OFR2 run on Zn₅Ag₄ (I4/mmm) finished: DOS near E_F (about ±0.2 eV) = 0.245 states/eV per atom
HSE06 run on (101)-oriented AgSr₈ surface (I4/mmm), 8.4 Å slab (remark: doubtful) finished: DOS near E_F (about ±0.2 eV) = 0.971 states/eV per atom